DFT results

Within LAK on r²SCAN geometries, a Zn atom (bonded to 4 O; 3.95 Å from the defect) at an O vacancy holding one H (charge +1; as H on metal; the missing O was bonded to 2 In, 1 Ga and 1 Zn; nearest metals Zn at 2.1 Å, Ga at 2.2 Å, In at 2.6 Å, In at 2.7 Å and Ga at 3.3 Å) in low-density a-InGaZnO<sub>4</sub> (ρ = 4.75 g/cm³) (remark: such values missed their lab check; a learned potential made the glass) is found to have a quadrupole coupling C_Q of ⁶⁷Zn of 32.5 MHz.